When V2AuGe (I4/mmm) is calculated with r2SCAN, the net moment is 0.00 μB per atom.
When Li5BeMn2N3S (Pc) is calculated with r2SCAN, the energy of formation is -0.82 eV per atom.